First-principles data

When the recoil ejection of HfCl from the surface of aminated monoclinic HfO2(001), with 3.8 bridging NH2 and 3.8 bridging OH per nm², then modified (NH2 replaced by Cl: 3.8 per nm²) (kick along the outward normal to the group HfCl as a whole with ligands that it shared with its neighbours, which has 5 Hf-O and 1 Cl-Hf bonds to the surface and whose Hf lies 2.26 Å below the highest atom, 1.06 nm² cell at 0 K, one trajectory after a recoil of 14.53 eV) is calculated with r²SCAN molecular dynamics (remark: may be off, as the trajectory didn't conserve energy well), the gain in potential energy (at 14.8 fs) is 1.62 eV, the gain in potential energy (at 31.3 fs) is 3.73 eV, the gain in potential energy (at 49.3 fs) is 5.99 eV, the gain in potential energy (at 71.8 fs) is 8.15 eV, the gain in potential energy (at 98.8 fs) is 8.74 eV and the gain in potential energy (at 132.25 fs) is 9.35 eV.

We ran r²SCAN molecular dynamics on one impact of a neutral 25 eV Ar atom on β-Si3N4(0001) slab carrying 6.0 NH2 and 6.0 NH per square nanometer (perpendicular incidence, aimed 0.1 Å off the highest Si atom, path 0.52 Å from H (0.9 Å above the top) and 0.98 Å from N (at the top), substrate at 0 K, depths from the host's highest atom, positive downward, negative above) (remark: one trajectory, not a mean) and found that its gain in potential energy (at 1.2 fs) is -0.01 eV, its gain in potential energy (at 7.1 fs) is 0.04 eV, its gain in potential energy (at 13 fs) is 0.72 eV, its gain in potential energy (at 19 fs) is 3.59 eV, its gain in potential energy (at 25.7 fs) is 5.87 eV and its gain in potential energy (at 34 fs) is 6.65 eV.